First-principles data

Formula  Symmetry  Theory  Density of states within about 0.4 eV of the Fermi level [states/eV per atom]
BeCu2PbSe4  Ama2  hybrid DFT (HSE06)  0.187